Computed values

With optB88-vdW, we obtain for trigonal In4 S2 Se1 Te1 [P3m1] a theoretical smallest direct gap of 0.179 eV.
With DFT-LDA, we obtain for MoNbSe$_2$Te$_2$ [P3m1] (remark: doubtful: it includes the strain energy of another functional's geometry) an enthalpy of formation of -0.58 eV/atom.
With WC, we obtain for cubic perovskite AlBiO$_3$ (starting from the Pm-3m structure) an enthalpy of formation of -2.11 eV/atom.
Calculations on 2H-indium monoarsenide ((0001) biaxial strain, ε = -2%) with PET-OMat-S+D3(BJ) (machine-learned potential) yield a softest optical mode frequency at q = 0 (negative if unstable) of 34.81 1/cm.